First-principles data

Calculations on the S dopant occupying Si site 2 in the amorphous Ti0.50Si0.50 contact film on Si (wide sample 1, neighboring atoms: 3 Ti and 3 Si) with r2SCAN (VASP, unrelaxed) yield an energy of segregation from the bulk of -1.66 eV and a ΔΦBn of -0.0362 eV.